## Y2AgS (010) surface in #63
RPA, on RPBE's structures results
RPA adsorption energy of CO: -1.41 eV

## U2O5 in Pbam
r2SCAN results
crystal density: 8.30 g/cc
decomposition energy (negative if stable): 32 meV atom⁻¹
cohesive energy: 7.08 eV per atom
expt.: U2O5 (phase not stated): density = 8.33 g/cm³ (X-ray density, X-ray diffraction)

## ZnIn2SnAs4 in I-42m
HSE06+D3 results
mean atomic volume: 26 A^3/atom

## rock-salt VC in #225, neutral missing C atom, C-rich
r2SCAN results
energy of formation: -0.6 eV

## La3Ni3Zn in #63
r2SCAN+rVV10 results
calculated E_gap: 0.0 eV

## LuTaO4 in #13, Hf at the Lu position
r2SCAN, against HSE06's band edges results
E_C − E_D: 0.94 eV
min(E_T − E_V, E_C − E_T) for the deepest defect level: 0.94 eV

## CaAg3In2 in #191
r2SCAN results
E_form: -0.2 eV per atom

## La2InGe2 in #127
r2SCAN results
E_form: -0.9 eV per atom